Computed values

Task: estimate the PBEsol result for Ca4Al2TaNbO12 [I4/mmm, No. 139] (remark: doubtful: it includes the strain energy of another functional's geometry).
Answer: E_form -3.1 eV atom⁻¹

Task: estimate the SevenNet-0 (machine-learned potential) result for Ge4Se3Te [P4mm] (remark: doubtful: it includes the strain energy of another functional's geometry).
Answer: E_form -0.2 eV atom⁻¹